crystal & symmetry & functional & result \\
\hline
kagome Fe3Sn2 & R-3m & r2SCAN with spin–orbit coupling & magnetic anisotropy energy density -0.83 MJ/m³; magnetocrystalline anisotropy (MCA) -0.14 meV per magnetic atom \\
Cr2IrC & R3m, #160 & r2SCAN with spin–orbit coupling & magnetic anisotropy energy density 2.91 MJ/m³; magnetocrystalline anisotropy (MCA) 0.79 meV per magnetic atom \\
YCo2NiGa4 & R-3m, #166 & r2SCAN with spin–orbit coupling & magnetic anisotropy energy density 0.15 MJ/m³; magnetocrystalline anisotropy (MCA) 0.058 meV per magnetic atom \\
CuNiCoSe4 & Imma, #74 & r2SCAN with spin–orbit coupling & magnetic anisotropy energy density 0.018 MJ/m³; magnetocrystalline anisotropy (MCA) 0.014 meV per magnetic atom \\
LiBiMnF6 & P-31c, #163 & r2SCAN with spin–orbit coupling & magnetic anisotropy energy density -0.27 MJ/m³; magnetocrystalline anisotropy (MCA) -0.21 meV per magnetic atom \\
Zr5Mn4Cu & P4/mmm, #123 & r2SCAN with spin–orbit coupling & magnetic anisotropy energy density 0.32 MJ/m³; magnetocrystalline anisotropy (MCA) 0.094 meV per magnetic atom \\
Fe3Ni2Pd & Cmmm, #65 & r2SCAN with spin–orbit coupling & magnetic anisotropy energy density 0.38 MJ/m³; magnetocrystalline anisotropy (MCA) 0.034 meV per magnetic atom; anisotropy field 0.57 T; magnetic hardness parameter κ 0.41; theoretical (BH)_max 507 kJ/m³ \\
V2MnIr2CuAl2 & P-4m2, #115 & r2SCAN with spin–orbit coupling & magnetic anisotropy energy density 1.28 MJ/m³; magnetocrystalline anisotropy (MCA) 0.86 meV per magnetic atom \\
Sc5Co2PdIn2 & P4/mbm, #127 & r2SCAN with spin–orbit coupling & magnetic anisotropy energy density 0.33 MJ/m³; magnetocrystalline anisotropy (MCA) 0.20 meV per magnetic atom \\
MnPd5Al & P4/mmm & r2SCAN with spin–orbit coupling & magnetic anisotropy energy density -0.11 MJ/m³; magnetocrystalline anisotropy (MCA) -0.075 meV per magnetic atom \\
Ni6As & P4/mmm, #123 & r2SCAN with spin–orbit coupling & magnetic anisotropy energy density -0.20 MJ/m³; magnetocrystalline anisotropy (MCA) -0.052 meV per magnetic atom \\
WCoPt2 & I4/mmm, #139 & r2SCAN with spin–orbit coupling & magnetic anisotropy energy density 2.23 MJ/m³; magnetocrystalline anisotropy (MCA) 0.79 meV per magnetic atom \\